Calculated properties

| Crystal | Space group | Case | Functional | Remark | Shortest Ce–O distance around Ce (×6) [Å] | Force constant k of the Ce–O stretch (6 nearest O atoms) [eV/Å²] |
|---|---|---|---|---|---|---|
| indium gallium zinc oxide | R3m | Ce-on-In substitution, ordered structure, +1 charge state | PBEsol | its small supercell probably lowers the symmetry | 2.26 | 4.9 |